Ga3ScO6 [R3, #146] was studied in DFT-PBEsol, where its V/N equals 10.2 Å^3/atom.